DFT results

compound & space group & case & method & remark & result \\
\hline
Al1 Mn1 Si1 & Pnma, No. 62 & - & HSE12 & - & calculated largest energy gap near the Fermi level 2.415 eV; calculated HOMO-LUMO energy gap ΔE$_{HL}$ 2.415 eV \\
Al1 Cu6 Zn5 & C2/m, No. 12 & palladium substitutional on copper (next to 1 Al and 7 Zn), 1 in 18 & HSE06 hybrid DFT & - & density of electronic states g(E) within roughly 0.4 eV on either side of the Fermi level 0.194 states/eV per atom \\
La2 S1 Te2 & Cmc2$_1$, No. 36 & antimony substitutional on tellurium (10-fold site), 1 in 12 & DFT-LDA & - & total magnetization of the cell 1 μB; max. atomic spin moment m$_s$ 0.568 μB \\
Al3 In2 Sb5 & Cm, No. 8 & - & r2SCANh & - & calculated largest energy gap near the Fermi level 1.442 eV; calculated HOMO-LUMO energy gap ΔE$_{HL}$ 1.442 eV \\
In4GaAsSb4 & I-4m2 & (100) surface, 6.7 Å film & HSE06 hybrid DFT & - & valence band maximum below the vacuum level 4.88 eV \\
Fe2 Pb3 Rh8 Sn1 Zn2 & I4/mmm, No. 139 & - & BEEF-vdW & doubtful: it includes the strain energy of another functional's geometry & mixing energy relative to FeRh$_4$ZnPb$_2$ and FeRh$_4$ZnSn$_2$ in the P4/mmm structure 2.829 meV atom⁻¹ \\
Ni2 Sn3(0001) surface & P6$_3$/mmc, No. 194 & 12.4 Å film & HSE06 hybrid DFT & doubtful: it includes the strain energy of another functional's geometry & surface formation energy 0.96 J/m2 \\
As5 Ga1 In7 Sb3 & Pm, No. 6 & selenium substitutional on arsenic (site 4 of 5), 1 in 10 & optB88-vdW & doubtful: it includes the strain energy of another functional's geometry & substitution energy E$_{sub}$ -0.23 eV \\
Ga2S2Te & I41md & Bi substituting for S, 1 in 16 & DFT-LDA & doubtful: the moment doesn't fit the electron count, so bands are partly filled on this k-mesh & total magnetization of the cell 0.823 μB; max. atomic spin moment m$_s$ 0.084 μB \\
Al6 C3 N2 & R$\bar{3}$m, No. 166 & bismuth substitutional on aluminum (next to 3 C), 1 in 18 & GAM & doubtful: it includes the strain energy of another functional's geometry & substitution energy E$_{sub}$ 5.17 eV \\
MgZnSe2 & Cm & neutral Zn vacancy (site 3 of 3), 24-atom cell & r2SCAN+D3(BJ)-ATM & - & total magnetization of the cell 2 μB; max. atomic spin moment m$_s$ 0.342 μB \\
I1 Te1 V1 & P2$_1$/m, No. 11 & two-dimensional structure, 1 layer & r2SCAN+D3(BJ) & - & max. atomic spin moment m$_s$ 2.137 μB \\
Al1 Ga1 N1 Sb1(010) surface & Cc, No. 9 & 7.5 Å film & HSE06 hybrid DFT & - & valence band maximum below the vacuum level 4.75 eV \\
La2Pd2Sn & P4/mbm & - & MS0 & - & density of electronic states g(E) within roughly 0.2 eV on either side of the Fermi level 0.625 states/eV per atom \\
Ba2 O6 Ru1 Zr1 & Fm$\bar{3}$m, No. 225 & - & DFT-LDA & - & density of electronic states g(E) within roughly 0.4 eV on either side of the Fermi level 0.382 states/eV per atom; electron spin polarization in an energy window around E$_F$ -24.92 %; max. atomic spin moment m$_s$ 1.153 μB \\
Y2CF2 & - & (11-20) film, about 7 Å thick (on the ordered crystal's own axes), with Bi for the outermost Y & optB88-vdW & - & calculated lowest direct bandgap 0.806 eV \\